DFT results

Task: estimate the transition-state theory with Eckart tunneling on r2SCAN-D4//ωB97X-D3(BJ) result for the reaction of SiHCl$_{3}$ with CH$_{3}$CH$_{2}$OH to form SiCl$_{3}$OCH$_{2}$CH$_{3}$ and H$_{2}$ in the gas phase (remark: the same calculation in ωB97M-V missed its lab check on rates).
Answer: log10 of the high-pressure-limit rate constant (cm³ molecule⁻¹ s⁻¹) at 100 °C -28.2, log10 of the high-pressure-limit rate constant (cm³ molecule⁻¹ s⁻¹) at 200 °C -25.5, log10 of the high-pressure-limit rate constant (cm³ molecule⁻¹ s⁻¹) at 300 °C -23.7 and log10 of the high-pressure-limit rate constant (cm³ molecule⁻¹ s⁻¹) at 400 °C -22.4

Q: What does r2SCAN+rVV10 give for antipolar orthorhombic (Pbca) Hf0.5Zr0.5O2 with Ca on 6.25% of the cation sites and compensating vacancies on 3.12% of the O sites (clamped to the polar phase's (001) plane at -2% biaxial strain, in its own lowest orientation, one quasi-random Hf15Zr15Ca2O62 cell)?
A: The average volume per cation is 33.55 Å3 and the σ$_{in}$-plane, mean (+ tensile, − compressive) is -0.5 GPa.

Q: What does r2SCAN+rVV10 give for O$_{3}$/α-cristobalite SiO$_{2}$(101) with 4.9 OCH$_{3}$ nm⁻² (molecularly adsorbed at 0.61 per nm²) (remark: at best metastable, as a reacted form is lower in r2SCAN+rVV10)?
A: The adsorbate net charge from Bader analysis is -0.08 e and the ΔE$_{vac}$ on adsorption is 0.02 eV.

Task: estimate the RPBE ΔSCF on r2SCAN+rVV10 geometries result for an N atom (bonded to H and 2 C, and to Ru of the surface) of intact adsorbed HNEt2 on pristine ruthenium (0001) substrate (coverage 0.99 × 10¹⁴ cm⁻²) (remark: not checked against measurements).
Answer: core-level N 1s binding-energy shift (relative to N bonded to H and 2 C in gaseous HNEt2, after adding the adsorbate-free surface's work function) 0.10 eV

Q: What does r²SCAN give for a Ga atom (neighbours O at 1.95, 1.96, 1.99 and 2.02 Å; nearest metal Ga at 2.99 Å; 1.83 Å from the defect) with the most spin in its sphere at an O vacancy holding one H (charge 0; as H on metal; the missing O was bonded to 3 Ga; nearest metals Ga at 1.8 Å, Ga at 2.1 Å, Ga at 2.1 Å, In at 3.2 Å and Ga at 3.4 Å) in amorphous indium gallium oxide with an atomic In:Ga ratio of 1:5 (remark: not checked against measurements; a learned potential made the glass; it may ionize in a larger cell; this method's Ga and In couplings were 30 to 70% too small in two measured radicals; the isotropic part lacks core polarization; this form is never the stable one in HSE06)?
A: The isotropic hyperfine parameter for ⁶⁹Ga is 1911 MHz, the ⁶⁹Ga principal hyperfine coupling (smallest in magnitude) is 1864 MHz, the intermediate-magnitude principal value of the ⁶⁹Ga hyperfine tensor is 1866 MHz and the largest-magnitude principal value of the ⁶⁹Ga hyperfine tensor is 2004 MHz.

Task: estimate the DD-PBE0 on HSE06 geometries result for the Zn$_{\mathrm{Sn}}$-V$_{\mathrm{O}}$ complex in tetragonal rutile tin dioxide (charge +1, spin 1/2, about Cs symmetry, nucleus: Sn with 6 O at 2.04 to 2.08 Å, 4.77 Å from the atom with the most spin, mean of 2 alike).
Answer: Voronoi atomic spin population ρ 0.000 electrons

Q: What does r2SCAN+rVV10 give for the reaction Si-C + HBr → Si-Br + H-C of one molecule with one Si-C bond in amorphous SiOC (9 at.% C, no H, modeled as Si$_{42}$C$_{10}$O$_{64}$) (at one 1.85 Å bond picked as typical, with the attacked Si bonded to 3 O and 1 C, and the leaving C to 4 Si at angles of 106°, 114° and 122° to the bond, at the transition state) (remark: the glass is a bond-switching model; the highest of 3 saddles; a higher saddle may lie on the way; the search may have missed a lower form)?
A: The q$_{Bader}$(attacked Si) is 3.16 e, the Bader charge of the leaving carbon is -2.21 e, the Bader charge of the bromine from the molecule is -0.75 e and the Bader charge on the transferred H atom is 0.12 e.

Task: estimate the transition-state theory on RPBE with r2SCAN+rVV10's prefactor result for a single Ta adatom at an A step (with a square microfacet) of Ir(111) (remark: the same calculation in r2SCAN+rVV10 missed its lab check on barriers).
Answer: terrace hopping rate per path at 25 °C 1300 s⁻¹, terrace hopping rate per path at 100 °C 94000 s⁻¹, terrace hopping rate per path at 250 °C 1.3e+07 s⁻¹ and terrace hopping rate per path at 400 °C 2e+08 s⁻¹

Q: What does PBEsol (partly with r2SCAN force constants) + T-matrix and Boltzmann transport give for the Ni$_{\mathrm{Ga}}$ defect in gallium arsenide (neutral defect with 3 unpaired electrons, concentration 1 × 10²⁰ cm⁻³) (remark: the same calculation in r2SCAN missed its lab check; leaves out scattering by the defect's spin or reorientation; from a small supercell, whose images affect the defect strongly; sensitive to a small gap between the defect's levels)?
A: The κ$_{lat}$ at room temperature with the defects modeled as pure mass disorder is 35.6 W/(m·K) and the phonon thermal conductivity at room temperature with defect-induced force-constant changes but no mass difference is 28.9 W/(m·K).

Q: What does harmonic transition-state theory on rev-vdW-DF2 give for the reaction Mo((CH3)3CN)2(N(CH3)2)2* → Mo((CH3)3CN)2(CH3NCH2)(N(CH3)2)* + H* on Mo(110) precovered with 14.3 Si per nm² (1.75 nm² cell) (remark: this method missed its lab check on clean surfaces' barriers; an adsorbed state may be short-lived)?
A: The 200 °C forward rate constant, log10(k/s⁻¹) is -3.2, the 300 °C forward rate constant, log10(k/s⁻¹) is -0.3 and the 400 °C forward rate constant, log10(k/s⁻¹) is 1.7.

Task: estimate the r2SCAN molecular dynamics result for the recoil ejection of GaCl from the surface of rearranged form of bare β-Ga2O3(010), then modified (O replaced by 2 Cl: 0.7 per nm²) (kick along the outward normal to the group GaCl as a whole with ligands that it shared with its neighbours, which has 3 Ga-O and 1 Cl-Ga bonds to the surface and whose Ga lies 0.93 Å below the highest atom, 1.37 nm² cell at 0 K, one trajectory after a recoil of 10.31 eV, the departing fragment being the kicked atoms with any ligands that hung on them, less any that have broken away).
Answer: surface-normal kinetic energy of the escaping fragment at 13.49 fs 8.61 eV, surface-normal kinetic energy of the escaping fragment at 26.52 fs 6.22 eV, surface-normal kinetic energy of the escaping fragment at 42.05 fs 4.03 eV, surface-normal kinetic energy of the escaping fragment at 62.44 fs 3.03 eV, surface-normal kinetic energy of the escaping fragment at 85.98 fs 2.06 eV and surface-normal kinetic energy of the escaping fragment at 112.21 fs 1.63 eV

Q: What does r2SCAN+rVV10 give for Ir_4/m-ZrO$_{2}$($\bar{1}$11) (clean surface) (lowest-energy isomer identified, without surface reaction) (remark: this method missed its lab check; rests on an intact structure that is metastable against reacting with the surface)?
A: The island binding energy per atom with respect to well-separated adatoms (> 0 if bound) is 1.82 eV, the detachment energy of one atom to an isolated adatom is 2.48 eV and the E$_{frag}$ (2 + 2 atoms, fragments adsorbed) is 2.82 eV.

Q: What does r²SCAN give for B on Mg's site next to Ti on Mg's site in MgO (Fm-3m) (charge +1, C1 symmetry, local vibrational mode: the 4th highest of 4)?
A: The mode kinetic energy fraction on the defect B is 0.56, the mode kinetic energy fraction on O at 1.39 Å from the defect's B is 0.09, the KE(O)/KE(mode) for O at 1.41 Å from defect B (higher ratio of 2 such atoms) is 0.08, the fractional contribution to the mode's kinetic energy from the smaller contributor of 2 oxygen atoms 1.41 Å from the defect's boron is 0.07, the kinetic energy distribution (KED) fraction for one magnesium atom 2.40 Å from the defect's boron is 0.02 and the displacement angle θ relative to ⟨111⟩ (defect B) is 2 degrees.

Q: What does r2SCAN + T-matrix and Boltzmann transport give for the Fe$_{\mathrm{Si}}$ defect in 4H-silicon carbide (hexagonal Si position in the 4H lattice, charge q = +2, 2 unpaired e⁻, free-carrier scattering omitted, defects at 1E20/cm3, directional avg.) (remark: this method missed its lab check on dopants that give free carriers; the defect's scattering is probably a little low; leaves out scattering by the defect's spin or reorientation)?
A: The 200 K lattice thermal conductivity is 415 W/(m·K), the 400 K lattice thermal conductivity is 162 W/(m·K) and the 600 K lattice thermal conductivity is 106 W/(m·K).

Q: What does HSE06 at r2SCAN's lattice give for C on Al's site next to C on Al's site in α-Al2O3 (R-3c) (charge +4, Ci symmetry)?
A: The 2nd shortest d(C–O) at the defect is 1.258 Å and the d$_{min}$(C–O) at the defect is 1.258 Å.

Q: What does r2SCAN with HSE06 band edges + a hydrogenic model with r2SCAN's band mass give for the Mg$_{\mathrm{Al}}$ defect in luzonite AlGa$_{3}$As$_{4}$ (P$\bar{4}$3m) (chemically ordered alloy) (remark: this method missed its lab check)?
A: The ε(0/1−) − E$_{v}$ is 0.04 eV and the E$_{c}$ − ε(0/1−) is 1.63 eV.